Ru(0001) with O adatoms occupying 25% of the hcp hollow sites in a (2×2) array, reaction HfCp(NMe2)3 → C11H22HfN3* + H* (by C-H scission, on the surface's metal atoms; HfCp(NMe2)3 = (cyclopentadienyl)tris(dimethylamido)hafnium), in-plane cell area 1.01 nm², pressure of the gas 10 Pa; transition-state theory on r²SCAN+rVV10 (remark: this method missed its lab check on sticking probabilities; assumes that the H is carried off; crowded by its periodic images; the adsorbed molecule has a nearly broken bond; with estimated vibrations); base-10 logarithm of the per-site net rate in s⁻¹ at 150 °C, assuming no competing reactions: 4.1; base-10 logarithm of the per-site net rate in s⁻¹ at 250 °C, assuming no competing reactions: 4.1; base-10 logarithm of the per-site net rate in s⁻¹ at 350 °C, assuming no competing reactions: 4.0; base-10 logarithm of the per-site net rate in s⁻¹ at 450 °C, assuming no competing reactions: 4.0
OH- and H-passivated Si(100)-(2×1) with one of each on every dimer and the OH groups lined up on a single side of the row, reaction Si-H* + Ru(tmm)(CO)3 → Si-Ru(CO)3(tmm·H)* (Ru(tmm)(CO)3 = tricarbonyl(trimethylenemethane)ruthenium), in-plane cell area 1.18 nm², pressure of the gas 10 Pa; transition-state theory on ωB97M-V//r²SCAN+rVV10 (remark: r2SCAN+rVV10 missed its lab check on sticking probabilities; from a constrained structure, not a true saddle; with estimated vibrations); log10 of the first-order rate constant for reaction of the adsorbed species, in s⁻¹, at 250 °C: -6.0
amorphous WO3 with 4.1 OH per nm² (a model of tungsten's native oxide), reaction C5H13O3Si* + H* → C5H14O3Si at a full inhibitor layer of trimethoxy(propyl)silane (bound by Si(nPr)(OMe)3 + H* → SiC5H13O2* + CH4O; 2.0 per nm²), 1.46 nm² cell; transition-state theory on HSE06-D3(BJ)//r²SCAN+rVV10 (remark: r2SCAN+rVV10 missed its lab check on layers' densities and losses; one patch of a glass that a learned potential made; the reference surface relaxed to a lower form); Arrhenius Ea,fwd at 250 °C: 1.78 eV; log10(kf/s⁻¹) at 250 °C: -4.5; log10 of the reverse rate constant in s⁻¹ at 250 °C: 0.4
pristine Cu(111), reaction Ru(EtCp)(dmpd) → Ru(dmpd)* + EtCp* (Ru(EtCp)(dmpd) = (2,4-dimethylpentadienyl)(ethylcyclopentadienyl)ruthenium) at a full inhibitor layer of butanethiol (bound by BuSH → C4H9S* + ½ H2; 6.1 per nm²), less one molecule per cell,, in-plane cell area 1.48 nm², pressure of the gas 10 Pa; transition-state theory on optB88-vdW//r²SCAN+rVV10 (remark: not checked against measurements; a surface atom is drawn up, over an unknown barrier; from a constrained structure, not a true saddle; its electronic state is in doubt; with estimated vibrations); log10 of the first-order rate constant for reaction of the adsorbed species, in s⁻¹, at 250 °C: -24.9
TiN(111) capped by 1 ML O in the next-layer N positions, with one in three O bearing H, reaction O-H* + Hf(MeCp)2Me2 → O-Hf(MeCp)2Me* + CH4 (Hf(MeCp)2Me2 = dimethylbis(methylcyclopentadienyl)hafnium), in-plane cell area 1.62 nm², pressure of the gas 10 Pa; transition-state theory on r²SCAN+rVV10 (remark: this method missed its lab check on sticking probabilities; a higher saddle may lie on the way); activation energy for reaction out of the adsorbed state from the Arrhenius equation at 250 °C: 0.62 eV; log10 of the forward prefactor in s⁻¹ at 250 °C, with the adsorbed state as the initial state: 12.1; log10 of the first-order rate constant for reaction of the adsorbed species, in s⁻¹, at 250 °C: 6.2; log10 γ (γ = reaction probability per collision) at 250 °C: -2.0
W(110), with half a layer of O in threefold hollows (2×1), reaction [C4H9S]* + HfCl4 → Cl* + [C4H9S]HfCl3 at a full inhibitor layer of butanethiol (bound by BuSH → C4H9S* + ½ H2; 5.3 per nm²), 1.70 nm² cell, gas at 10 Pa; transition-state theory on r²SCAN+rVV10 (remark: not checked against measurements; from a constrained structure, not a true saddle; the final products' energy is unknown; with estimated vibrations); base-10 logarithm of the per-site net rate in s⁻¹ at 150 °C, assuming no competing reactions: -48.9; base-10 logarithm of the per-site net rate in s⁻¹ at 250 °C, assuming no competing reactions: -39.6; base-10 logarithm of the per-site net rate in s⁻¹ at 350 °C, assuming no competing reactions: -33.3
clean (001) surface of C54-type TiSi2, reaction [C2H3O2]* + Hf(NMe2)4 → NMe2* + [C2H3O2]Hf(NMe2)3* (Hf(NMe2)4 = tetrakis(dimethylamido)hafnium) at a full inhibitor layer of acetic acid (bound by AcOH → C2H3O2* + H*; 3.2 per nm²), less one molecule per cell,, in-plane cell area 1.57 nm², pressure of the gas 10 Pa; transition-state theory on rev-vdW-DF2//r²SCAN+rVV10 (remark: not checked against measurements; an unconfirmed saddle; the slab has a lower form; with estimated vibrations); log10 of the first-order rate constant for reaction of the adsorbed species, in s⁻¹, at 250 °C: -4.4
methylated amorphous SiO2 (a model of SiOCH), with 2.8 Si-CH3 and 1.4 OH per nm², carrying the product of O-H* + Mo(C6H6)2 → O-Mo(C6H6)(C6H6·H)*, reaction Mo(C6H6)(C6H6·H)* + H2 → MoH(C6H6)* + C6H6·H2, in-plane cell area 1.45 nm², pressure of the gas 10 Pa; transition-state theory on r²SCAN+rVV10 (remark: not checked against measurements; a lower path may exist; one patch of a glass that a learned potential made; the slab may have a lower form; with estimated vibrations); base-10 logarithm of the per-site net rate in s⁻¹ at 150 °C, assuming no competing reactions: -7.5; base-10 logarithm of the per-site net rate in s⁻¹ at 250 °C, assuming no competing reactions: -5.6; base-10 logarithm of the per-site net rate in s⁻¹ at 350 °C, assuming no competing reactions: -4.3; base-10 logarithm of the per-site net rate in s⁻¹ at 450 °C, assuming no competing reactions: -3.3
pristine Pt(111), reaction C5H7O2* + H2 → Hacac + H* at a full inhibitor layer of acetylacetone (enol) (bound by Hacac → C5H7O2* + ½ H2; 2.4 per nm²), A = 1.67 nm² per cell; r²SCAN+rVV10 (remark: this method missed its lab check on layers' densities and losses; the saddle may be that of another motion); energy barrier with respect to the adsorbed state: 0.32 eV; transition-state energy referenced to the reactants at infinite separation: 0.26 eV; largest barrier from any local minimum along the path: 1.00 eV
non-crystalline HfO2 with 6.7 surface OH groups per square nanometer, tetrakis(dimethylamido)hafnium adsorbed on a full inhibitor layer of FC6H4NH2 (bound by FC6H4NH2 + OH* → C6H5NF* + H2O; 3.3 per nm²), less one molecule per cell,, A = 1.19 nm² per cell; HSE06-D3(BJ)//r²SCAN+rVV10 (remark: not checked against measurements; one patch of a glass that a learned potential made); molecular ΔE_ads (negative for binding): -1.31 eV
amorphous Si3N4 with 4.3 NH2 and 4.3 NH per nm², reaction N-H* + Ru(tmm)(CO)3 → N-Ru(CO)3(tmm·H)* (Ru(tmm)(CO)3 = tricarbonyl(trimethylenemethane)ruthenium) at a full inhibitor layer of pinacolborane (bound by HBpin + H* → BC6H12O2* + H2; 1.7 per nm²), less one molecule per cell,, 1.16 nm² cell, gas at 10 Pa; transition-state theory on r²SCAN+rVV10 (remark: not checked against measurements; its edge-sharing tetrahedra may be unusually reactive; one patch of a glass that a learned potential made; the slab has a lower form; with estimated vibrations); activation energy for reaction out of the adsorbed state from the Arrhenius equation at 250 °C: 1.09 eV; log10 of the forward prefactor in s⁻¹ at 250 °C, with the adsorbed state as the initial state: 13.2; log10 of the first-order rate constant for reaction of the adsorbed species, in s⁻¹, at 250 °C: 2.7; log10 of the reverse rate constant in s⁻¹ at 250 °C: 7.7; log10(r_fwd / s⁻¹) per site at 250 °C, reverse reaction neglected: -4.2
non-crystalline InGaZnO4 with 6.9 surface OH groups per square nanometer, reaction O-H* + Ru(dmbd)(CO)3 → O-Ru(CO)3(dmbd·H)* (Ru(dmbd)(CO)3 = tricarbonyl(2,3-dimethylbutadiene)ruthenium), in-plane cell area 1.16 nm², pressure of the gas 10 Pa; transition-state theory on HSE06-D3(BJ)//r²SCAN+rVV10 (remark: r2SCAN+rVV10 missed its lab check on sticking probabilities; a lower path may exist; one patch of a glass that a learned potential made; the product can fall back, so it assumes a further step that takes 1 s; the slab has a lower form; with estimated vibrations); base-10 logarithm of the per-site net rate in s⁻¹ at 150 °C, assuming no competing reactions: -19.3; base-10 logarithm of the per-site net rate in s⁻¹ at 250 °C, assuming no competing reactions: -18.6; base-10 logarithm of the per-site net rate in s⁻¹ at 350 °C, assuming no competing reactions: -18.1; base-10 logarithm of the per-site net rate in s⁻¹ at 450 °C, assuming no competing reactions: -17.7
pristine Ta(110), full inhibitor layer of aniline (bound by aniline → C6H6N* + ½ H2), lateral cell area 1.23 nm², 2.4 molecules per square nanometre; rev-vdW-DF2//r²SCAN+rVV10 (remark: r2SCAN+rVV10 missed its lab check on layers' densities and losses); mean energy of reaction per molecule: -3.11 eV
a-MoO3 with 4.1 OH/nm² (Mo native oxide model), reaction O-H* + MoO2Cl2 → O-MoO2Cl* + HCl at a full inhibitor layer of pyridine (bound by pyridine → C5H4N* + H*; 2.0 per nm²), less one molecule per cell,, A = 1.46 nm² per cell; optB88-vdW//r²SCAN+rVV10 (remark: not checked against measurements; a lower path may exist; from a constrained structure, not a true saddle; one patch of a glass that a learned potential made; the constraint may raise the top); transition-state energy referenced to the reactants at infinite separation: -0.10 eV; TS energy on the inhibited surface relative to that on the uninhibited surface, each at its best site: -0.10 eV
disordered RuO2 layer on Ru(0001), with 3.8 OH per nm² (a model of ruthenium's native oxide), carrying the product of O-H* + MoF6 → O-MoF5* + HF, H2 adsorbed, A = 1.57 nm² per cell; optB88-vdW//r²SCAN+rVV10 (remark: not checked against measurements; its electronic state is in doubt; one patch of a glass that a learned potential made; the precursor's own reaction is doubtful); molecular ΔE_ads (negative for binding): -0.15 eV
OH-terminated 4H-SiC(0001) (one OH per surface Si atom), reaction O-H* + RuCp2 → O-Ru(C5H5)* + CpH (RuCp2 = bis(cyclopentadienyl)ruthenium), A = 0.98 nm² per cell; HSE06-D3(BJ)//r²SCAN+rVV10 (remark: not checked against measurements; on the hexagonally stacked one of this polytype's two terraces); reaction energy from the separated reactants to the adsorbed products: 1.19 eV; energy of the separated products relative to the separated reactants: 1.61 eV; product desorption energy: 0.41 eV
amorphous Ta2O5 with 4.7 OH per nm², carrying the product of O-H* + Mo(C6H6)2 → O-Mo(C6H6)(C6H6·H)*, reaction Mo(C6H6)(C6H6·H)* + H2 → MoH(C6H6)(C6H6·H)* + H* (with that H on an atom that held the fragment), 1.27 nm² cell; HSE06-D3(BJ)//r²SCAN+rVV10 (remark: not checked against measurements; a product has no bond to the surface, and might desorb; one patch of a glass that a learned potential made; other bonds change too; the slab has a lower form); reaction energy from the separated reactants to the adsorbed products: -0.18 eV
Cu2O(100) with 5.6 bridging OH/nm² (model of native copper oxide), HfCl4 adsorbed on a full inhibitor layer of 3-hexyne (bound by hexyne + H* → C6H11*; 2.8 per nm²), A = 1.43 nm² per cell; rev-vdW-DF2//r²SCAN+rVV10 (remark: not checked against measurements; includes a rearrangement of the surface; it binds more strongly between the inhibitors); molecular ΔE_ads (negative for binding): -0.83 eV
hydroxylated hexagonal La2O3(0001), with 10.0 OH per nm², reaction [C6H6N]* + HfCl4 → Cl* + [C6H6N]HfCl3 at a full inhibitor layer of aniline (bound by aniline + OH* → C6H6N* + H2O; 3.3 per nm²), less one molecule per cell,, 1.20 nm² cell, gas at 10 Pa; transition-state theory on optB88-vdW//r²SCAN+rVV10 (remark: not checked against measurements; from a constrained structure, not a true saddle; in the adsorbed product the ligand only bridges to the surface; the constraint may raise the top; the products lie above the transition state; the slab has a lower form; the surface has many forms, and lower ones may exist; with estimated vibrations); base-10 logarithm of the per-site net rate in s⁻¹ at 150 °C, assuming no competing reactions: 3.9; base-10 logarithm of the per-site net rate in s⁻¹ at 250 °C, assuming no competing reactions: 4.1; base-10 logarithm of the per-site net rate in s⁻¹ at 350 °C, assuming no competing reactions: 4.1
pristine Mo(110), reaction Mo(MeCp)(CO)2(NO) → O* + C8H7MoNO2* (Mo(MeCp)(CO)2(NO) = dicarbonyl(methylcyclopentadienyl)(nitrosyl)molybdenum) at a full inhibitor layer of aniline (bound by aniline → C6H6N* + ½ H2; 2.6 per nm²), in-plane cell area 1.54 nm², pressure of the gas 10 Pa; transition-state theory on optB88-vdW//r²SCAN+rVV10 (remark: not checked against measurements; a spectator ligand has slipped on or left its metal; other bonds change too; the inhibitors move aside, over an unknown barrier; with estimated vibrations); log10 of the reverse rate constant in s⁻¹ at 250 °C: 1.4
bare cubic TaN(100), distorted, full inhibitor layer of 3-hexyne (bound by hexyne → C6H9* + ½ H2), lateral cell area 1.54 nm², 3.2 molecules per square nanometre; rev-vdW-DF2//r²SCAN+rVV10 (remark: r2SCAN+rVV10 missed its lab check on layers' densities and losses; its electronic state is in doubt); mean energy of reaction per molecule: -1.79 eV
pristine Co(0001), dicarbonyl(cyclopentadienyl)cobalt adsorbed on a full inhibitor layer of acetylacetone (enol) (bound by Hacac → C5H7O2* + ½ H2; 2.7 per nm²), less one molecule per cell,, A = 1.47 nm² per cell; rev-vdW-DF2//r²SCAN+rVV10 (remark: not checked against measurements); molecular ΔE_ads (negative for binding): -2.11 eV
non-crystalline Al2O3 with 7.2 surface OH groups per square nanometer, reaction O-H* + ZnEt2 → O-ZnEt* + C2H6 (ZnEt2 = diethylzinc) at a full inhibitor layer of aniline (bound by aniline + OH* → C6H6N* + H2O; 4.5 per nm²), less one molecule per cell,, A = 1.11 nm² per cell; r²SCAN+rVV10 (remark: one patch of a glass that a learned potential made; the slab has a lower form); H–C distance between the reacting atoms in the transition state: 1.38 Å; reacting Zn-O distance at the transition state (shorter of two): 2.81 Å; longer of the two reacting Zn-O distances at the TS: 2.83 Å; O–H distance between the reacting atoms in the transition state: 1.31 Å; Zn–C distance between the reacting atoms in the transition state: 2.14 Å
amorphous Si2N2O with 1.7 NH2, 3.4 OH and 3.4 NH per nm², reaction N-H* + Ru(PhEt)(Et-chd) → N-Ru(Et-chd)(PhEt·H)* (Ru(PhEt)(Et-chd) = (1-ethyl-1,4-cyclohexadiene)(ethylbenzene)ruthenium), 1.18 nm² cell; rev-vdW-DF2//r²SCAN+rVV10 (remark: r2SCAN+rVV10 missed its lab check on barriers; a lower path may exist; crowded by its periodic images; its edge-sharing tetrahedra may be unusually reactive; one patch of a glass that a learned potential made; the slab has a lower form); energy barrier with respect to the adsorbed state: 2.04 eV; transition-state energy referenced to the reactants at infinite separation: 1.20 eV